First-principles data

1. bcc W Σ3 (111)[1$\bar{1}$0] symmetric tilt GB with Ru at the boundary, occupying W lattice sites, 1.44 solutes per nm²: PBEsol + Landauer transport (remark: the same calculation in r2SCAN missed its lab check on pure metals' clean boundaries; may not be converged) change in specific resistance relative to the clean grain boundary -0.010 fΩ m², specific resistance 1.40 fΩ m², electron reflection coefficient R (mean) 56.6 %, G/A (Landauer) 0.4033 ×10¹⁵ S/m²